crystal, space group, method, result
CaRuO3, Pnma, r²SCAN, Ca 3d projected DOS at the Fermi level (states/eV per Ca atom) 0.032; Ru 4d projected DOS at the Fermi level (states/eV per Ru atom) 1.25; O 2p projected DOS at the Fermi level (states/eV per O atom) 0.17
VSbO₂Br, P2₁/m, r²SCAN+U, splitting between the top valence band and the next same-spin band 0.01 eV
Hf₃Cu₂, I4/mmm, r²SCAN, stiffness coefficient c11 186 GPa; stiffness coefficient c12 84.9 GPa; stiffness coefficient c13 103 GPa; stiffness coefficient c33 174 GPa; stiffness coefficient c44 74.5 GPa; stiffness coefficient c66 64.1 GPa
RbNaCoI₄, P2₁/m, r²SCAN+U+rVV10, E_hull 21 meV per atom; crystal density 4.13 g/cm³; DFT+SOC formation energy -1.008 eV per atom
Rb₂KPuCl₆, P2₁/c, r²SCAN+U, average net Bader charge per Rb atom 0.88 e; average net Bader charge per K atom 0.86 e; average net Bader charge per Pu atom 2.06 e; average net Bader charge per Cl atom -0.78 e
RbPtNp₂S₄, Cmcm, r²SCAN, minimum Pt–S interatomic distance 2.37 Å; minimum Np–S interatomic distance 2.72 Å; minimum Rb–S interatomic distance 3.22 Å
Sr9Cr5O18, Cmc21, r²SCAN+U, Pugh's ductility index (B/G) 1.70; longitudinal wave velocity 6.43 km/s; transverse sound velocity 3.69 km/s; Debye velocity 4.10 km/s; Debye temperature θ_D 510 K; κ_min 1.3 W/m-K
La₄MgRu, F-43m, r²SCAN, unscreened plasma frequency 1.14 eV; rms band velocity at the Fermi level 1.30 ×10⁵ m/s; λ × ρ_0 56.4 ×10⁻¹⁶ Ω m²
C₅H₅N₃OS, P2₁/c, r²SCAN+rVV10, electric field gradient V_zz at O 14.6 ×10²¹ V/m²; EFG asymmetry parameter η at the O site 0.52; abs(C_Q) for O 9.01 MHz; maximum oxygen nuclear quadrupole resonance (NQR) frequency 2.58 MHz; electric field gradient V_zz at S -26.9 ×10²¹ V/m²; EFG asymmetry parameter η at the S site 0.67
Nb2RhPd, P4/mmm, r²SCAN, reflectance at 450 nm 55 %; reflectance at 550 nm 65 %; reflectance at 633 nm 66 %; reflectance at 650 nm 67 %
BaPd₄Si₄, I4/m, r²SCAN, stiffness coefficient c11 169 GPa; stiffness coefficient c12 99.1 GPa; stiffness coefficient c13 60.8 GPa; stiffness coefficient c33 263 GPa; stiffness coefficient c44 26.2 GPa; stiffness coefficient c66 55.3 GPa
Ca₂RhSi, R3m, r²SCAN+rVV10, mean Ca Bader volume 26.9 Å^3; mean Rh Bader volume 33.7 Å^3; mean Si Bader volume 22.4 Å^3
methylammonium hexafluorosilicate, Pnnm, r²SCAN+rVV10, number of 2p electrons per carbon atom in filled states 3.2; C 2p-band center vs. VBM (occupied states) -2.50 eV; number of 2p electrons per fluorine atom in filled states 5.7; F 2p-band center vs. VBM (occupied states) -1.74 eV
LiLaMg2Ge2, P-3m1, r²SCAN, volume 22 Å³ per atom
ScPdPtIn, F-43m, r²SCAN, mean Sc Bader volume 10.2 Å^3; mean Pd Bader volume 19.6 Å^3; mean Pt Bader volume 23.6 Å^3; mean In Bader volume 16.4 Å^3
Hf₅Co₄Pd, P4/mmm, r²SCAN, Hf 5d projected DOS at the Fermi level (states/eV per Hf atom) 0.69; Co 3d projected DOS at the Fermi level (states/eV per Co atom) 0.20; Pd 4d projected DOS at the Fermi level (states/eV per Pd atom) 0.32